Simulation summary

crystal & space group & system & functional & result \\
\hline
MgZrTiO5 & Cmc21 & at a pressure of 4 GPa & TASK & computed lowest direct bandgap 4.324 eV \\
CdSn2As2 & R-3m & - & SevenNet-0 (machine-learned potential) & lowest q = 0 optical phonon frequency ν_opt (minus sign if imaginary) 38.65 1/cm \\